Formula & Space group & Method & Result \\
\hline
Ti3Cu4Si2 & P-62m & DFT (r2SCAN) & formation energy -0.44 eV per atom \\
Sr$_2$Pd$_5$In$_4$ & #69 & DFT (r2SCAN) & nearest neighbours (Pd–In) 2.66 Å; nearest neighbours (Sr–In) 3.42 Å \\